First-principles data

RbCr3S5 (space group C2/m); DFT-r2SCAN; m_e* at 5° from a 2.4 m_e; electron mass parallel to the b-axis 2.4 m_e; electron effective mass along a direction 5° from the reciprocal axis c* 6.6 m_e
scandium tellurite (space group P2₁/c, #14); DFT-r2SCAN; electron effective mass along a direction 11° from the reciprocal axis c* 2.2 m_e; m_e* at 11° from a 3.9 m_e
AlCrNbO₆ (space group P4₂nm, #102); r2SCAN+U; in-plane (ab) electron effective mass 6.8 m_e; electron effective mass along [001] 4.6 m_e
carbon (space group Immm, #71); r2SCAN+rVV10; electron mass parallel to the b-axis 0.49 m_e; electron effective mass along a 1.5 m_e; electron effective mass along [001] 3.6 m_e [measured: C (bilayer graphene): electron mass 0.035 m_e (in the basal plane, cyclotron effective mass, gated bilayer on oxidised silicon, carrier density 1.5e11 to 5e12 per cm2, Shubnikov-de Haas temperature dependence); C (diamond, Fd-3m): electron mass 0.386 m_e (single crystal, conductivity, time-resolved cyclotron resonance)]
Y₄GaSbS₉ (space group Aea2, #41); DFT-r2SCAN; electron mass parallel to the b-axis 1.9 m_e; electron effective mass along [001] 3.0 m_e; electron effective mass along a 8.4 m_e
SrMn₄O₈ (space group C2/m, #12); r2SCAN+U; electron effective mass along a 0.90 m_e; electron mass parallel to the b-axis 2.1 m_e; conduction-band effective mass normal to the (001) plane 11 m_e
Rb₄ZnSb₂ (space group R-3m, #166); r2SCAN+rVV10; in-plane (ab) electron effective mass 0.28 m_e; electron effective mass along [001] 0.24 m_e
Sr₅Sb₂O₂ (space group Ima2, #46); r2SCAN+rVV10; electron effective mass along [001] 0.36 m_e; electron mass parallel to the b-axis 0.42 m_e; electron effective mass along a 0.61 m_e
NaRuCl₆ (space group R-3m, #166); r2SCAN+rVV10; in-plane (ab) electron effective mass 4.6 m_e; electron effective mass along [001] 4.0 m_e
Hf₂Pt₂AlSb (space group I-42d, #122); DFT-r2SCAN; in-plane (ab) electron effective mass 0.72 m_e; electron effective mass along [001] 1.0 m_e
Na3Ca2EuBiSb2 (space group Amm2); r2SCAN+rVV10; electron effective mass along a 0.11 m_e; electron effective mass along [001] 0.68 m_e; electron mass parallel to the b-axis 0.99 m_e
C₂₂H₂₄N₂NiO₈ (space group P-1, #2); r2SCAN+rVV10; electron mass 18° off the [1−11] direction 2.0 m_e; electron mass 21° off the [011] direction 4.8 m_e; electron mass 18° off the [11−1] direction 8.2 m_e